NiFe4 (space group Fmmm)
functional: PBEsol
lattice parameter a: 2.838 Å
b: 3.904 Å
c lattice constant: 19.56 Å
ρ: 8.647 g cm⁻³
mean nearest-neighbor separation: 2.410 Å
average distance d_avg from Fe to the 8 nearest atoms: 2.416 Å